Simulation summary

Calculations on an unsupported (101) nanosheet comprising 6 cationic layers of t-Hf<sub>0.5</sub>Zr<sub>0.5</sub>O<sub>2</sub> (P42/nmc) (indexed on a 3.6 × 3.6 × 5.2 Å cell, Hf and Zr in alternate planes, bare, doped with 1 Ta for Hf and 1 N for O per 45 Å² cell, dopants in the outermost cation layer) with r2SCAN+rVV10 (remark: not checked against measurements; the doped film is only metastable) yield a solution energy, taking up monoclinic TaON and giving off monoclinic HfO<sub>2</sub> of 0.233 eV per Ta and a vacuum-level offset of the doped film minus that of the undoped film (dopant-side face relative to the opposite face) of 0.26 eV.
With one-shot HSE06 on r2SCAN+rVV10 orbitals and geometries, we obtain for an isolated slab with 6 metal-atom layers built from bulk ferroelectric Pca21 HfO<sub>2</sub> in the (001) orientation (polar c axis, 1 × 2 in-plane cell, 2 OH⁻/H⁺ pairs (OH⁻ added to the positive face, H⁺ to the negative face), Ta_Hf and N_O co-doping at 1 and 1 per 52 Å² cell, dopants at the negative face in its outermost cation layer) (remark: not checked against measurements) a solution energy, taking up monoclinic TaON and giving off monoclinic HfO<sub>2</sub> of -0.573 eV per Ta.